Calculated properties

compound; symmetry; case; theory; remark; result
Cd3HgZn2Te6; P3m1; -; Stillinger-Weber (force field); -; "G_Hill 19.16 GPa; Young's modulus E in the Hill approximation 50.57 GPa; elastic stiffness coefficient c11 78.41 GPa; elastic stiffness coefficient c12 35.10 GPa; elastic stiffness coefficient c13 30.30 GPa; elastic stiffness coefficient c33 72.37 GPa"
Al4NbY; F-43m, cubic; -; MACE-MPA-0 (machine-learned potential); -; "G_Hill 78.67 GPa; Young's modulus E in the Hill approximation 195.2 GPa; elastic stiffness coefficient c11 227.6 GPa; elastic stiffness coefficient c12 74.17 GPa; elastic stiffness coefficient c44 79.99 GPa; Hill-averaged Poisson ratio 0.240"
Tl2ZnSiP4; I-42m, tetragonal; -; B3LYP+SOC; -; "elastic stiffness coefficient c33 98.03 GPa; elastic stiffness coefficient c44 51.45 GPa; Hill-averaged Poisson ratio 0.241; polycrystalline longitudinal sound velocity 4.590 km/s; S-wave velocity of the polycrystalline material 2.681 km/s; elastic Debye temperature θD 307.6 K"
Ti4ZrN4; I4/m; -4.5% biaxial strain in the (001) plane, other dimensions held; GFN1-xTB (tight binding); without LO-TO splitting; maximum zone-center phonon frequency (no LO-TO splitting) 631 1/cm
Al3GaCu2; P-4m2, tetragonal; -; PBEsol; -; "ab-plane ρ × λ 9.118 10⁻¹⁶ Ω m²; ρ × λ parallel to the c axis 9.712 10⁻¹⁶ Ω m²; Hill-averaged Poisson ratio 0.264; polycrystalline longitudinal sound velocity 6.035 km/s; S-wave velocity of the polycrystalline material 3.419 km/s; elastic Debye temperature θD 453.1 K"
AgAl4; R-3m; -1% uniaxial strain along [11-20]; r2SCAN; without LO-TO splitting; maximum zone-center phonon frequency (no LO-TO splitting) 338 1/cm
Na2LiTaO4; Cm; -; PBEsol; doubtful; direction-averaged hole mass mh (harmonic mean) 1.713 m_e
CsScCdCl6; P312; -; DD-r²SCANH; -; computed E_gap 7.47 eV
AlGaIn6As8; R3m, rhombohedral; -; PBEsol; -; "G_Hill 28.71 GPa; Young's modulus E in the Hill approximation 74.00 GPa; elastic stiffness coefficient c11 101.4 GPa; elastic stiffness coefficient c12 39.19 GPa; elastic stiffness coefficient c13 33.15 GPa; elastic stiffness coefficient c33 111.4 GPa"
Al4TeSeS2Br4; P1, triclinic; -; rVV10; -; CBM effective mass 0.42 m_e
YbCs2Cl4; I4/mmm, tetragonal; biaxially strained by +0.75% in the (001) plane; PBEsol; -; mean atomic volume 34.1 Å3/atom
ErSeF; P4/nmm, tetragonal; -; HSE12s; -; largest single-site spin moment (m_max) 2.796 μ_B
Mg2NBr; R3m; -; r2SCAN; -; CBM effective mass 0.22 m_e
In2Er2S; R-3m, rhombohedral; -; SevenNet-l3i5 (machine-learned potential); -; ΔEf -0.92 eV/atom
Al2Zn2Ca; I4/mmm, tetragonal; -; PBEsol; -; "phonon contribution to the basal-plane electrical resistivity at 300 K 7.701 μΩ cm; phonon-limited resistivity along the c axis at 300 K 9.827 μΩ cm; EPC constant λ 0.304; conduction-electron mean free path at 300 K 14.53 nm"
PbSn3Cl8; Cm, monoclinic; -; TM; -; direction-averaged hole mass mh (harmonic mean) 1.667 m_e